First-principles data

CaInBr3(021) surface (Cmcm); DFT (r2SCAN); surface energy σ: 0.1 J/m2
ErSi(111) surface (Cmcm); r2SCAN+rVV10; surface energy σ: 1.4 J/m2
Y3Cu2Al7(11-20) surface (R-3m); DFT (r2SCAN); surface energy σ: 1.5 J/m2
Sn2MoO6 (Cmmm), (023) surface; DFT (r2SCAN); surface energy σ: 0.8 J/m2